Calculated properties

At the revPBE level, L10 CuNi (space group P4/mmm) (remark: doubtful: it includes the strain energy of another functional's geometry) shows a ΔH<sub>mix</sub> from the Fm-3m end members Ni and Cu of 54.28 meV per atom. At the WC level, Cu<sub>3</sub>Ni intermetallic (space group Pm-3m) (remark: doubtful: it includes the strain energy of another functional's geometry) shows a ΔH<sub>mix</sub> from the Fm-3m end members Ni and Cu of 25.82 meV per atom. At the LAK level, L12 Ni<sub>3</sub>Cu (remark: doubtful: it includes the strain energy of another functional's geometry) shows a ΔH<sub>mix</sub> from the Fm-3m end members Ni and Cu of 78.16 meV per atom.